{"formula": "(11-20) ordered In0.5Ga0.5Sb surface", "sg": "P3m1", "case": "6.7 Å thin film", "xc": "GGA-PBE", "ionization potential [eV]": 4.73}
{"formula": "(11-20) AlBN2 surface", "sg": "R3m", "case": "5.7 Å thin film", "xc": "GGA-PBE", "ionization potential [eV]": 5.22}
{"formula": "HfSnO4", "sg": "Cmmm", "case": "(010) surface, 10.2 Å film", "xc": "GGA-PBE", "ionization potential [eV]": 7.16}
{"formula": "ordered WS1.5Se0.5", "sg": "Pmn2_1", "case": "two-dimensional structure, 2-layer stack", "xc": "LDA", "remark": "doubtful", "ionization potential [eV]": 5.08}
{"formula": "(100) GaAl2Sb2As surface", "sg": "Imm2", "case": "4.3 Å thin film", "xc": "HSE06@PBE", "ionization potential [eV]": 5.58}
{"formula": "BiSbSe2Te", "sg": "R3m", "case": "two-dimensional structure, 2-layer stack", "xc": "r2SCAN+D3(BJ)", "remark": "doubtful", "ionization potential [eV]": 5.50}
{"formula": "(11-20) GaAlNP surface", "sg": "R3m", "case": "7.1 Å thin film", "xc": "GGA-PBE", "ionization potential [eV]": 5.40}
{"formula": "ordered Al0.75Ga0.25Se", "case": "two-dimensional structure", "xc": "HSE06", "remark": "doubtful", "ionization potential [eV]": 6.23}
{"formula": "(11-20) ordered CdS0.8Te0.2 surface", "sg": "R3m", "case": "8.4 Å thin film", "xc": "LDA", "ionization potential [eV]": 5.79}
{"formula": "(11-20) ordered In0.8Ga0.2P0.2As0.8 surface", "sg": "R3m", "case": "4.2 Å thin film", "xc": "GGA-PBEsol", "ionization potential [eV]": 5.21}
{"formula": "4H-SnS2", "case": "two-dimensional structure, 3-layer stack", "experiment": "SnS2 (P-3m1): ionisation energy 6.44 eV (single crystal, 300 K, slight surface contamination, possible band bending, XPS)", "xc": "HSE06@PBE", "ionization potential [eV]": 7.20}
{"formula": "ordered W0.5Mo0.5O3", "sg": "Pmn2_1", "case": "two-dimensional structure, thickness 1 layer", "xc": "r²SCAN", "remark": "doubtful", "ionization potential [eV]": 8.53}
{"formula": "ordered GeS0.5Se0.5", "case": "two-dimensional structure", "xc": "HSE03", "ionization potential [eV]": 4.42}
{"formula": "YScInN3", "case": "film, in (010) orientation,, around 7 Å in thickness, indices relative to the ordered structure's axes, outermost Y exchanged for La", "xc": "HSE06", "ionization potential [eV]": 3.88}
{"formula": "(0001) quartz-type GeO2 surface", "case": "5.6 Å thin film", "xc": "GGA-PBEsol", "ionization potential [eV]": 7.77}
{"formula": "(10-10) alpha-GaN surface", "case": "11.2 Å thin film", "experiment": "GaN (P63mc): ionisation energy 7.5 eV (p-type; sum of electron affinity and band gap)", "xc": "HSE06@PBE", "ionization potential [eV]": 6.54}